{"formula": "Al2PAs", "sg": "R3m", "xc": "PBE+D4", "electron band mass [m_0]": 0.31}
{"formula": "Mg3Zn3S5Se", "sg": "P3m1", "xc": "HSE06@PBE", "computed Eg (direct) [eV]": 2.882}